DFT results

bare β-Ga2O3(010), C atom (in C3H9Si; bonded to 3 H and Si; one of 3 alike) of reacted SiMe3Cl (split into C3H9Si (on O) and Cl (on Ga)), coverage 0.73 per nm²; HSE06 ΔSCF on r2SCAN+rVV10 geometries (remark: not checked against measurements; the surface is metastable, as it has a lower form; other products may be lower); core-level C 1s binding-energy shift (relative to C bonded to 3 H and Si in gaseous SiMe3Cl): -0.31 eV
single Sr atom on S-deficient freestanding monolayer 1T-HfS2, one S atom removed from the top surface; rev-vdW-DF2 on r2SCAN+rVV10 geometries (remark: the same calculation in r2SCAN+rVV10 missed its lab check; the path didn't fully converge); energy relative to the free atom (at the transition state for passing through): -0.01 eV; energy relative to an adatom on the pristine sheet (at the transition state for passing through): 3.38 eV
bare Au(111), ordered monolayer of the sulfonic acid C4H10O3S (R-SO3H → RSO3* + ½ H2, R = butyl); rev-vdW-DF2 (remark: not checked against measurements; without the herringbone reconstruction; a small difference, which magnifies errors); reaction energy per added molecule (on going from 3.43 to 3.92 per nm², negative if favourable): -0.9 eV; reaction energy per added molecule (on going from 3.92 to 4.58 per nm², negative if favourable): -0.5 eV
Ta(CH3)3Cl2···GeH2 reactant complex on the gas-phase insertion pathway to Ta(GeH2Cl)(CH3)3Cl, multiplicity = 1; ωB97M-V//ωB97X-D3(BJ) (remark: not checked against measurements); enthalpy at 298 K relative to the separated reactants: -104.7 kJ/mol